Calculated properties

RPBE//rev-vdW-DF2 run on reaction Rh(acac)(CO)2* → Rh(CH3C(O)CHC(CH2)O)(CO)2* + H* on Rh(111) precovered with 10.2 O per nm², 1.57 nm² cell, acac: acetylacetonate (remark: it binds differently on the clean surface) finished: energy of the transition state less that on the clean surface, both relative to the gas = 2.51 eV
RPBE//rev-vdW-DF2 run on CO loss from Ru(CO)₂* to give Ru(CO)* and CO* on Ru(0001) with a pre-existing adlayer of 7.9 CO per nm², 1.02 nm² cell (remark: the barrier may be too high, as the path starts above the reactants' lowest state) finished: energy of the transition state less that on the clean surface, both relative to the gas = 2.50 eV